{"formula": "Sc6IrCo5 (010)", "sg": "Cmmm, orthorhombic", "case": "6.6 Å film", "xc": "DFT-r2SCAN", "E_vac − E_F [eV]": 4.08}
{"formula": "Hf3Ti5Zn2", "sg": "Amm2", "xc": "DFT-PBEsol", "remark": "doubtful: it relaxed to a cell whose proportions differ from the given one's by over 8%", "average DOS within approximately ±0.4 eV of the Fermi level [states/eV per atom]": 1.154, "energy of mixing ΔE_mix (reference states: Ti4Zn and Hf4Zn, both in space group I4/mmm) [meV atom⁻¹]": 19.60}
{"formula": "Co2ZrSi2", "sg": "I4/mmm, tetragonal", "case": "Cd incorporated on the Co sublattice, 25% Cd", "xc": "DFT-HSE06", "average DOS within approximately ±0.4 eV of the Fermi level [states/eV per atom]": 0.325}
{"formula": "Mg3Y2 (110)", "sg": "P4/mmm, tetragonal", "case": "5.3 Å film", "xc": "DFT-HSE06", "remark": "doubtful: it includes the strain energy of another functional's geometry", "surface energy per unit area [J/m^2]": 0.90}
{"formula": "UPtSn", "sg": "P-62m, hexagonal", "xc": "DFT-PBEsol", "formation enthalpy [eV per atom]": -0.40}
{"formula": "B11 TiAu", "sg": "P4/nmm, tetragonal", "case": "Zr incorporated on the Au sublattice, 12.5% Zr", "xc": "DFT-r2SCAN", "average DOS within approximately ±0.4 eV of the Fermi level [states/eV per atom]": 0.765}
{"formula": "Sc4TiAs5", "sg": "I4/m, tetragonal", "case": "neutral vacant Sc site, 40-atom cell, from the pure elements", "xc": "DFT-PBEsol", "defect formation enthalpy ΔH_f [eV]": 4.36}
{"formula": "HgSnS", "sg": "P3m1", "xc": "DFT-r2SCAN", "unit cell dimension a [Å]": 4.105, "density [g/cm³]": 7.104, "average nearest-neighbour interatomic distance [Å]": 2.856, "shortest interatomic distance [Å]": 2.700}
{"formula": "V3Te2Se4", "sg": "Cm, monoclinic", "xc": "r2SCAN+D3(BJ)", "formation enthalpy [eV per atom]": -0.65}
{"formula": "PtPdSn4", "sg": "P4/mmm, tetragonal", "case": "neutral vacant Sn site, 24-atom cell", "xc": "rev-vdW-DF2", "average DOS within approximately ±0.4 eV of the Fermi level [states/eV per atom]": 0.402}
{"formula": "MnGa2O4", "sg": "Fd-3m", "xc": "BEEF-vdW", "remark": "not the ground state", "V/N [Å^3/atom]": 11.3}
{"formula": "BaWO4", "sg": "P21/m", "case": "(001) surface, 14.6 Å film", "xc": "DFT-HSE06", "average nearest-neighbour interatomic distance [Å]": 1.965, "film thickness measured between the outermost atomic centers [Å]": 12.58, "shortest interatomic distance [Å]": 1.785}
{"formula": "Cs2NbCl4I2 (100)", "sg": "I4/mmm, tetragonal", "case": "3.9 Å film", "xc": "DFT-HSE06", "calculated bandgap [eV]": 0.00}
{"formula": "Mg4IrRhGe2", "sg": "P-6m2", "xc": "PET-OMat-S (machine-learned potential)", "formation enthalpy [eV per atom]": -0.48}
{"formula": "Ti3Ru2Cu", "sg": "P4/mmm, tetragonal", "case": "neutral Cu on the Ti site (next to 8 Ru), 24-atom cell", "xc": "DFT-r2SCAN", "average DOS within approximately ±0.4 eV of the Fermi level [states/eV per atom]": 0.687}
{"formula": "ScIr2Ga4", "sg": "R-3m", "xc": "DFT-r2SCAN", "V/N [Å^3/atom]": 16.0}
{"formula": "BaCoSi", "sg": "P4/nmm, tetragonal", "xc": "DFT-PBEsol", "remark": "doubtful", "degree of spin polarisation around E_F [%]": -1.25}
{"formula": "rock-salt MgSe", "sg": "Fm-3m", "case": "S substituting for Se, 1 in 27", "xc": "DFT-r2SCAN", "energy of substitution [eV]": -0.37}
{"formula": "Cu8P (100)", "sg": "I4/mmm, tetragonal", "case": "3.8 Å film", "xc": "DFT-r2SCAN", "surface energy per unit area [J/m^2]": 1.74}
{"formula": "Ag5Se4", "sg": "I4/m", "case": "(001) surface, 8.6 Å film", "xc": "DFT-PBEsol", "remark": "doubtful", "average DOS within approximately ±0.2 eV of the Fermi level [states/eV per atom]": 0.376}
{"formula": "FePt4", "sg": "I4/m, tetragonal", "xc": "DFT-r2SCAN", "V/N [Å^3/atom]": 14.8}
{"formula": "Pb3Hg3SeTe4S", "sg": "Cm, monoclinic", "xc": "DFT-PBEsol", "V/N [Å^3/atom]": 33.0}
{"formula": "Cu2CdSnS2Se2", "sg": "Fmm2, orthorhombic", "case": "Bi incorporated on the Sn sublattice, 1 in 4", "xc": "DFT-PBEsol", "calculated HOMO-LUMO gap [eV]": 0.000}
{"formula": "BaPtSi3", "sg": "I4mm", "case": "(100) surface, 11.0 Å film", "xc": "DFT-PBEsol", "surface energy per unit area [J/m^2]": 0.98}